a WSi2N4/MoTeSe van der Waals heterostructure was studied in r2SCAN+rVV10 with HSE06 band edges (remark: this method failed a lab check: barrier for holes), where its hole barrier from the bottom layer into the top layer equals -0.0536 eV.
Within r2SCAN+rVV10 with HSE06 band edges, a BN/GeI2 van der Waals heterostructure (remark: this method failed a lab check: barrier for holes) is found to have a hole barrier from the bottom layer into the top layer of 0.448 eV.
a PtTeSe/WSi2N4 van der Waals heterostructure was studied in r2SCAN+rVV10 with HSE06 band edges (remark: this method failed a lab check: barrier for holes), where its hole barrier from the bottom layer into the top layer equals -0.0889 eV.
Within r2SCAN+rVV10 with HSE06 band edges, a GaGeTe/PtSeTe van der Waals heterostructure (remark: this method failed a lab check: barrier for holes) is found to have a hole barrier from the bottom layer into the top layer of 0.532 eV.